First-principles data

antifluorite rubidium oxide (#225) by r2SCAN+rVV10 => shear modulus 12 GPa, Young's modulus 31 GPa